First-principles data

GaYN2 in P-3m1, no. 164; MACE-MPA-0+D3(BJ) (machine-learned potential); Hill shear modulus: 52.76 GPa; E_VRH: 137.1 GPa; elastic stiffness coefficient c11: 163.8 GPa; elastic stiffness coefficient c12: 103.5 GPa; elastic stiffness coefficient c13: 65.72 GPa; elastic stiffness coefficient c33: 226.4 GPa